Calculations on the (1 1 1) L12 Ni3Ge surface with DFT (r2SCAN) (remark: on (111), next to Ni) yield a H2O dissociation barrier starting from the gas-phase molecule at the r2SCAN level of 0.40 eV, a r2SCAN activation energy for dissociation of adsorbed H2O of 0.75 eV, a r2SCAN transition-state energy for H2O dissociation of 0.4 eV and a r2SCAN final-state (FS) energy of H2O split into neighbouring adsorbates of -0.64 eV.